| formula | space group | system | method | result |
|---|---|---|---|---|
| HgAg₂GeS₂Se₂ | C2 | - | HSE06 | theoretical widest gap near the Fermi level 0.899 eV; theoretical gap between filled and empty levels 0.899 eV |
| Cd₃LiCsO₄ | Cm | (010) facet, 5.6 Å thick | HSE06 | electron affinity 3.02 eV |
| GaIn₅Se₆ | P3m1 | aluminum substituting for indium (Al_In) (site 2 of 5), 1/20 substitution | DD-r2SCANH | theoretical widest gap near the Fermi level 1.417 eV; theoretical gap between filled and empty levels 1.417 eV |
| GaSb | R-3m | neutral Sb vacancy, 28-atom cell, Ga-rich | PET-MAD-S 1.6 (machine-learned potential) | formation energy 2.32 eV |